1. the reaction AlH3Br* → AlH3* + Br* on Al-terminated Al3Ta(110): optB88-vdW//rev-vdW-DF2 (remark: the same calculation in rev-vdW-DF2 missed its lab check) intrinsic activation energy of the surface step, from the adsorbed reactant 0.11 eV